Computed values

The Zn–Zn complex (Zn_Al–Zn_Al) in α-aluminum oxide (R-3c, no. 167) (charge -1, spin 1/2, about C1 symmetry, nucleus: O with 3 Al at 1.83 to 1.96 Å and 1 Zn at 2.14 Å, 2.48 Å from the atom with the most spin) was studied in HSE06 (remark: HSE06, which gave the structure, may spread the hole too far), where its isotropic ¹⁷O HFCC equals -20.3 MHz, its uniaxial hyperfine constant b of the oxygen-17 nucleus (A∥ = a + 2b) equals -22.1 MHz, its ¹⁷O NQCC equals 2.16 MHz, its asymmetry of the EFG tensor equals 0.30, its net unpaired spin inside the atomic Voronoi polyhedron equals 0.129 electrons and its N_s↑ − N_s↓ in the atom's PAW sphere equals 0.004 electrons.

Within HSE06 on r²SCAN geometries, an In atom (bonded to 5 O; 3.76 Å from the defect) at interstitial H (charge +1; as a hydroxyl; nearest metals Ga at 2.2 Å, Ga at 2.4 Å, Ga at 2.5 Å, In at 2.9 Å and Ga at 3.3 Å) in a-In-Ga-O (cation ratio In:Ga = 1:2) (remark: such values missed their lab check, which had only other elements; a learned potential made the glass) is found to have a ¹¹⁵In C_Q of 418 MHz.

the reaction CuI* → Cu* + I* on Al-terminated θ-CuAl2(001) precovered with 15.7 Al per nm² (1.46 nm² cell) was studied in harmonic transition-state theory on rev-vdW-DF2 (remark: this method missed its lab check on clean surfaces' barriers; the surface itself rearranges; it may split as it lands), where its 200 °C forward rate constant, log10(k/s⁻¹) equals 11.8, its 300 °C forward rate constant, log10(k/s⁻¹) equals 11.8 and its 400 °C forward rate constant, log10(k/s⁻¹) equals 11.9.

Within PBEsol + harmonic transition-state theory on rescaled r²SCAN geometries and vibrations, S migration by the interstitial mechanism in Ta (P42/mnm) (in the fastest direction, along [001]) (remark: not checked against measurements) is found to have a log10 diffusivity (m²/s, T = 100 °C) of -20.2, a log10 diffusivity (m²/s, T = 400 °C) of -14.0, a log10 diffusivity (m²/s, T = 800 °C) of -11.1, a diffusion activation energy Q (from the slope of the Arrhenius plot at 400 °C) of 1.02 eV and a log₁₀[D₀/(m² s⁻¹)] at 400 °C of -6.4.

Within r²SCAN on HSE06 geometries, Ga-site Ti (Ti_Ga) in gallium(III) arsenide (GaAs) (charge -1, spin 1, about Td symmetry, nucleus: Ti with 4 As at 2.54 Å, part of the defect and with the most spin) is found to have a net unpaired spin inside the atomic Voronoi polyhedron of 1.639 electrons.

Mn in solid solution in osmium (Os) (P6₃/mmc, no. 194) was studied in optB86b-vdW on r²SCAN geometries (remark: the same calculation in r2SCAN missed its lab check on differences between solutes), where its equilibrium activation energy for diffusion by the vacancy mechanism, relative to its most stable site equals 6.17 eV.

2H-phase MoS₂ (P63/mmc) with 2.08% Ge-for-S substitution (dopant concentration 7.7×10²⁰ cm⁻³) (layered bulk crystal, periodic neutral dopants, pristine r2SCAN+rVV10 cell, no SOC) was studied in LAK on r²SCAN+rVV10 geometries (remark: not checked against measurements; the valence band edge is ill-defined), where its shift caused by doping in the lowest of the levels split from the top of the valence band equals -0.230 eV, its spectral weight of the lowest sublevel of the split valence band edge equals 41 %, its shift caused by doping in the second lowest of the levels split from the top of the valence band equals 0.308 eV and its share of the valence-band-edge spectral weight in the second-lowest split level equals 55 %.

The etch step (*Cl)3(*O)(*OH)ZrCl → the surface without it + ZrCl4(g) (ZrCl4 leaving; once the site has reacted with 4 HCl) on bare monoclinic ZrO2(001) (1.07 nm² cell) was studied in r²SCAN+rVV10 (remark: not checked against measurements; the products lie above the transition state; the saddle covers only part of the step; the surface is metastable, as it has a lower form), where its energy barrier equals 1.97 eV and its max(E_later − E_earlier) over all pairs of states on the reaction pathway, desorption included equals 2.65 eV.

Within PBE0-D3(BJ)//ωB97X-D3(BJ), the gas-phase dissociative electron attachment e⁻ + GeMe3(dmp) → GeMe2(dmp) + CH3⁻ (dmp: 3-dimethylaminopropyl) (remark: not checked against measurements) is found to have a minimum energy thermochemically required for the reaction at 0 K of 3.35 eV.

Within optB88-vdW//rev-vdW-DF2, the reaction IrCp(CO)2* → Ir(CO)2* + (Cp)* on Ir(111) precovered with 1.9 (Cp) per nm² (in-plane cell area 1.61 nm²) (remark: the same calculation in rev-vdW-DF2 missed its lab check on clean surfaces' barriers; an adsorbate's ring lies on the surface, and has nearly left its metal; the layer has a lower arrangement that the search missed) is found to have an E_a from the adsorbed reactant of 0.57 eV.

Within CCSD(T)//ωB97X-D3(BJ), the dissociative (e,2e) reaction of gas-phase TaCl₅(PH₃) leading to neutral TaCl₄(PH₃) and the Cl⁺ ion (remark: not checked against measurements) is found to have a minimum energy thermochemically required for the reaction at 0 K of 16.55 eV.

Within HSE06, the Fe–H complex (Fe_Ga–Hᵢ) in β-gallium(III) oxide (charge 0, spin 2, on the Ga site with 6 O at a mean 2.00 Å, about C1 symmetry, nucleus: Ga with 4 O at 1.81 to 1.86 Å, 3.38 Å from the atom with the most spin) (remark: the isotropic part lacks core polarization) is found to have a ⁶⁹Ga A-tensor eigenvalue of least magnitude of 8.57 MHz, a ⁶⁹Ga principal hyperfine coupling constant (second largest in magnitude) of 9.10 MHz and a largest-magnitude principal value of the ⁶⁹Ga hyperfine tensor of 10.9 MHz.

Within HSE06, an N dangling bond (backed by two Si) with S in place of the N near the interface of Si3N4 on the polar faces of GaN (2.7 Å into the amorphous Si3N4 from interface 1, the Ga face, (0001), of GaN against Si3N4) (remark: one site in one model; not checked against measurements) is found to have a passivation reaction energy (negative if exothermic) exchanging atoms with orthorhombic S8 and N2 molecules (Fermi level at mid-gap of GaN) of 0.30 eV.

Within HSE06 on r²SCAN geometries, an O atom (bonded to 3 In and 1 Zn at 2.02 to 2.26 Å) in amorphous In-Ga-Zn oxide (In:Ga:Zn = 3:2:1) (defect-free, quenched sample 7) (remark: such values missed their lab check; a learned potential made the glass) is found to have a ¹⁷O QCC (C_Q) of 2.80 MHz.

Within r2SCAN, Hf-site Sc (Sc_Hf) in ferroelectric orthorhombic hafnia (total magnetic moment 1 μB for q = 0 and 0 μB for q = -1) (remark: the same atoms are lower as another defect) is found to have a configuration coordinate displacement ΔQ for the 0/-1 transition of 2.30 amu^½ Å and a largest single-atom relaxation between charge states 0 and -1 of 0.12 angstrom.

The band of the antisymmetric Ti-O stretch of OH bonded to three Ti (8 modes per cell) on TiN(111), with a full layer of O in the places of the next N, and H on one O in three (0.9 nm² cell) was studied in PBEsol (remark: not checked against measurements; an idealized termination), where its IR band intensity per simulation cell (electric field along the surface normal) equals 0.0 km/mol.

Within ωB97M(2) with measured sublimation enthalpies and rev-vdW-DF2's formation energy of the solid, the reaction 2 NiCp2(g) + 3 Al(C2H5)3(g) → Ni2Al3(s) + 4 CpH(g) + 9 C2H4(g) + 5/2 H2(g) (remark: the same calculation in ωB97M-V missed its lab check) is found to have a ΔH_r at 298 K of 4.78 eV.

the gas-phase ion-pair formation e⁻ + MnCp(CO)(SMe2) → Mn(CO)(SMe2)⁺ + Cp⁻ + e⁻ was studied in PBE0-D3(BJ)//ωB97X-D3(BJ) (remark: not checked against measurements), where its minimum energy thermochemically required for the reaction at 0 K equals 7.02 eV.

An O atom (neighbours Ga at 1.83 Å (which has 5 O), Ga at 1.86 Å (4 O), Zn at 2.06 Å (5 O)) in amorphous In-Ga-Zn oxide (In:Ga:Zn = 1:4:1) (defect-free, quenched sample 1, 1 eV broadening, energy scale calibrated to ZnO's measured peak) was studied in r²SCAN with half a core hole (remark: not checked against measurements; a learned potential made the glass), where its O K-edge absorption cross section at the 1st of 3 peaks equals 0.96 Mb, its O K-edge XANES peak height (absolute cross section, 2nd of 3 peaks) equals 0.97 Mb and its O K-edge XAS peak height (absolute cross section, 3rd of 3 peaks) equals 1.06 Mb.

Cleavage through a sheet of W on Co sites in the (111) plane of CoSi2 (Fm-3m) (fluorite-type structure, 2.05 W per nm² or 1 per 4 primitive cells of the plane, neutral cell, cut between atomic planes 1.53 Å apart, with Si outermost on both sides, with W on the relaxed surface after cleaving) was studied in r2SCAN, where its WF (of the face with W) equals 4.9 eV.

Within DD-r²SCAN + one-dimensional multiphonon theory with HSE06 coupling, the Zr–vacancy complex (Zr_Si–V_Si) in α-quartz silicon dioxide (total magnetic moment 1 μB for q = +1 and 0 μB for q = 0) (remark: from an extrapolated curve; such values missed their lab check badly, and real capture can be far faster) is found to have a direct nonradiative multiphonon hole capture cross section at T = 300 K, initial charge state 0 of 4.5e-16 cm².

The reaction In-O + HBr → In-Br + H-O of one molecule with one In-O bond in In₂O₃ in non-crystalline form (lowest among the bonds of this kind examined) was studied in r²SCAN+rVV10 (remark: this method missed its lab check on reaction energies; a learned potential made the glass; the search is unsure in glasses with a metal; the attacked bond doesn't fully break), where its net reaction energy E_rxn (reference: molecule in vacuum and empty glass matrix, negative values favorable) equals -0.39 eV.

Within rev-vdW-DF2//r²SCAN+rVV10, the etch step (*N)SiF3 + FNO(g) → *N(NO) + SiF4(g) (FNO breaking the last Si-N back bond; once the site has reacted with 2 HF) on (0001) surface of β-Si₃N₄ terminated by NH₂ (6.0 nm⁻²) and NH (6.0 nm⁻²) (simulation cell of 1.50 nm²) (remark: r2SCAN+rVV10 missed its lab check on barriers; a lower path may exist) is found to have an energy barrier from the adsorbed reactants to the transition state of 0.51 eV, a barrier height relative to the separated reactants of -0.06 eV and an energy barrier for the reverse reaction, starting from an intermediate of 1.45 eV.

Within r2SCAN, Al on Zr's site next to Ti on Hf's site in HfZrO4 (Pc) (an ordered alloy, in its lowest form at each charge) (remark: the supercell may bias an open shell's anisotropy; not checked against measurements) is found to have an algebraically smallest eigenvalue of P_ij, the elastic dipole tensor, in the -2 charge state with E_F at the valence-band edge (positive if the crystal expands) of -7.6 eV, an intermediate principal component of the defect elastic dipole in charge state -2, Fermi energy at the valence-band maximum, positive for a defect that expands the host of -0.8 eV and a largest elastic dipole eigenvalue at charge -2, Fermi energy at the valence-band maximum (positive if the lattice expands) of 4.7 eV.

The reaction Zn-O + HCl → Zn-Cl + H-O of one molecule with one Zn-O bond in ZnSnO₃ in non-crystalline form (one typical site, d(Zn–O) = 1.93 Å, ∠Zn–O–X = 110°, 119° and 126° to this bond, attacked Zn coordination 4 O, leaving O coordination 3 Zn + 1 Sn) was studied in r²SCAN+rVV10 (remark: a learned potential made the glass; the molecule falls apart with no barrier; the attacked bond doesn't fully break), where its calculated product-state energy gap of the cell at the Gamma point equals 1.04 eV.

the reaction Hf(NH3)Cp2Cl2* → Hf(NH2)Cp2Cl2* + H* on Hf/N-terminated HfN(100) was studied in rev-vdW-DF2 (remark: this method puts whole depositions too far uphill; an adsorbate's ring lies on the surface, and has nearly left its metal), where its reaction energy for separately adsorbed reactants and products equals -2.16 eV.

Within r²SCAN with half a core hole, an O atom (neighbours Zn at 2.07 Å (which has 4 O), Zn at 2.07 Å (4 O), In at 2.10 Å (5 O), In at 2.11 Å (6 O)) in a-In-Zn-O (cation ratio In:Zn = 2:1) (pristine structure from quench run 2, 1 eV line broadening, absolute energy scale set by the measured peak of ZnO) (remark: such values missed their lab check; a learned potential made the glass) is found to have a photon energy at which the O K-edge absorption cross section first reaches 0.25 Mb of 531.06 eV, a centroid energy of the O K-edge absorption spectrum between 528 and 548 eV of 538.86 eV, a 1st peak energy in O K-XANES (of 4 peaks) of 533.0 eV, a hν at the 2nd of 4 O K-edge absorption maxima of 534.6 eV, a hν at O K-edge XAS peak 3 of 4 of 539.7 eV and an O K-edge XAS peak position (4th of 4 peaks) of 544.1 eV.

Within r2SCAN, an O atom (bonded to 4 Zn; 3.45 Å from the defect) at an O vacancy (charge +2; the missing O was bonded to 1 Ga and 2 Zn; nearest metals Zn at 2.0 Å, Zn at 2.7 Å, Ga at 2.7 Å, Zn at 2.8 Å and Zn at 3.0 Å) in a-Ga-Zn-O (cation ratio Ga:Zn = 1:5) (remark: such values missed their lab check; a learned potential made the glass; includes a lasting rearrangement of the glass) is found to have a ¹⁷O QCC (C_Q) of 2.10 MHz and an asymmetry η_Q of the quadrupole coupling tensor of 0.13.

Within r2SCAN, a Zn atom (bonded to 4 O; 4.00 Å from the defect) at an O vacancy holding two H (charge 0; as two H on metals; the missing O was bonded to 1 Ga and 3 Zn; nearest metals Zn at 2.0 Å, Ga at 2.2 Å, Zn at 2.3 Å, Zn at 2.3 Å and Ga at 3.3 Å) in a-Ga-Zn-O (cation ratio Ga:Zn = 1:2) (remark: such values missed their lab check; a learned potential made the glass) is found to have a nuclear quadrupole coupling constant C_Q of ⁶⁷Zn of -12.4 MHz and an asymmetry η_Q of the quadrupole coupling tensor of 0.88.

A C atom (bonded to H and 2 C, and to Al of the surface) of intact adsorbed CoCp(CO)2 on bare Al(111) (coverage 0.91 per nm²) was studied in PBEsol ΔSCF on r²SCAN+rVV10 geometries (remark: its lab check passed, but had no case like this; partly dissociated, with a bond stretched by over 18%), where its C 1s binding energy (referenced to the Fermi level, calibrated to one measured line) equals 283.82 eV.

Within r²SCAN-D4//ωB97X-D3(BJ), the reactant complex of the gas-phase protolysis Sc(N(CH₃)₂)3 + HCOOH → Sc(N(CH₃)₂)2(HCOO) + HN(CH₃)₂ (singlet state) (remark: not checked against measurements) is found to have an enthalpy minus the summed enthalpies of the isolated reactants, all at 298 K of -63.3 kJ/mol.

Within transition-state theory on PBEsol, a single Zn adatom at a B step (with a triangular microfacet) of Rh(111) (remark: the same calculation in r2SCAN+rVV10 missed its lab check on barriers; the prefactor is assumed, and may be tenfold off) is found to have an interlayer mass-transport rate per path, exchange mechanism, downward, at 25 °C of 6.5 s⁻¹, an interlayer mass-transport rate per path, exchange mechanism, downward, at 100 °C of 1300 s⁻¹, an interlayer mass-transport rate per path, exchange mechanism, downward, at 250 °C of 560000 s⁻¹ and an interlayer mass-transport rate per path, exchange mechanism, downward, at 400 °C of 1.6e+07 s⁻¹.